rock-salt YSe (Fm-3m), (001) surface, 14.2 Å film
functional: PBEsol
mean distance to the closest neighbouring atom: 2.799 Å
slab thickness d between the centres of the outermost atoms: 11.93 Å
minimum interatomic distance: 2.723 Å

1T-tantalum disulphide, 2D sheet, 2 monolayers
functional: PBE+D3(BJ)
mean distance to the closest neighbouring atom: 2.467 Å
vertical height h between the lowest and highest atoms: 8.887 Å
mean interlayer distance: 5.794 Å

BiSb3Se3Te3 (Cm), 2D sheet, 2 monolayers
functional: PBE+D3(BJ)
mean distance to the closest neighbouring atom: 2.872 Å
vertical height h between the lowest and highest atoms: 17.23 Å
mean interlayer distance: 9.810 Å

rhombohedral diantimony triselenide (R-3m), 2D sheet, 1-layer
functional: PBE+D3(BJ)
mean distance to the closest neighbouring atom: 2.828 Å
vertical height h between the lowest and highest atoms: 6.895 Å
lattice parameter a: 3.998 Å